DFT results

Compound	Symmetry	System	Functional	Remark	Isotropic ¹⁷O hyperfine constant A_iso [MHz]	¹⁷O anisotropic hfi parameter (A∥ − a)/2 [MHz]	eQV_zz/h at the ¹⁷O nucleus [MHz]	Voronoi spin population of the atom [electrons]
α-quartz SiO2	P3221	Al on Si's site next to F on O's site, charge -1, spin 1/2, about C1 symmetry, nucleus: O with 2 Si at 1.61 to 1.65 Å, 1.65 Å from the atom with the most spin	PBEsol on HSE06 geometries	this charge is never the stable one	-80.9	-16.4	-4.26	0.109